First-principles data

Crystal  Symmetry  Method  Shear modulus [GPa]  Young modulus [GPa]
Hf12O23  P1, triclinic  r2SCAN meta-GGA  113  289
BeN2Ti  Pna2_1, orthorhombic  r2SCAN meta-GGA  74  194
NaCaSn3GeAs4  R-3m  r²SCAN+rVV10  25  62
Al5Ir6Zn  Cmmm, orthorhombic  r2SCAN meta-GGA  138  350
Ti2Ru4SnGe  I41/amd  r²SCAN+rVV10  131  332
Mg3W2O8(O2)  C2/c  r²SCAN+U  47  124
Sc3Ge6SbTe12  P-1  r²SCAN+rVV10  27  66
Al8Mn5  C2/m, monoclinic  r2SCAN meta-GGA  87  201
NaMg6GaS8  Fm-3m  r2SCAN meta-GGA  52  126
CaNbGa4S  P4/nmm  r2SCAN meta-GGA  34  88
Ga4Ir2KPt  P4/mmm, tetragonal  r2SCAN meta-GGA  33  91
F40LiNi7TiY7  P1, triclinic  r²SCAN+U  30  77
FeNiP6  Pn-3, cubic  r2SCAN meta-GGA  122  288
AlAsNiO5  Pnma, orthorhombic  r²SCAN+U  75  195
O5V2  C2/m, monoclinic  r²SCAN+rVV10  40  102
GaTi2VO8  Pmma  r²SCAN+rVV10  93  238
BaPt4Sb6  R-3, rhombohedral  r²SCAN+rVV10  50  129
AgMn2Ru  P4/nmm, tetragonal  r2SCAN meta-GGA  46  123
InRh12Sb10Se13  P1, triclinic  r²SCAN+rVV10  70  178
C56La9  C2/m, monoclinic  DFT (PBEsol)  74  183
ScSi2Th2  P4/mbm, tetragonal  r2SCAN meta-GGA  51  130
Cd30RaS31  R-3, rhombohedral  r2SCAN meta-GGA  36  93
Ba2Cl6Mg  P-3, trigonal  r²SCAN+rVV10  17  43
Al3O6V  P-1, triclinic  r²SCAN+U  92  239